Task: estimate the PBE0@PBE result for CsTlP2S6 (space group Imm2) (-1.2% biaxial strain in the (100) plane).
Answer: calculated bandgap energy 3.50 eV

Q: What does PBE+D3(BJ) give for 2H-tantalum(IV) sulfide (space group No. 194) (1.5 GPa)?
A: The change in cell volume is -2.808 %.

Q: What does DFT-PBE give for SnPbSe2 (space group No. 166)?
A: The lattice parameter a is 4.336 Å, the c-axis lattice parameter is 21.26 Å, the ρ_calc is 6.962 g/cc and the mean nearest-neighbour (NN) spacing is 3.051 Å.

Task: estimate the rSCAN result for V3HfN4 (space group No. 123) (using the HfTi3N4 cell parameters) (remark: doubtful).
Answer: magnetization M 0.23 Bohr magnetons per atom

Q: What does DFT-PBE give for a 2D sheet of gallium(II) selenide (uniaxial ε = -1% along the shortest lattice translation) (remark: without LO-TO splitting)?
A: The maximum zone-center phonon frequency (no LO-TO splitting) is 296 cm^-1.

Task: estimate the PW91 result for Ru6MoNb (space group No. 123) (biaxially strained by +3% in the (001) plane).
Answer: mean atomic volume 15.0 Å^3/atom

Task: estimate the DFT-PBE result for NiCo7Fe8 (space group No. 123) (6 GPa) (remark: doubtful).
Answer: magnetization M 2.21 Bohr magnetons per atom

Task: estimate the DFT (r2SCAN) result for Zn2Cr3MnO8 (space group C2/m).
Answer: maximum atom-resolved spin moment 3.760 Bohr magnetons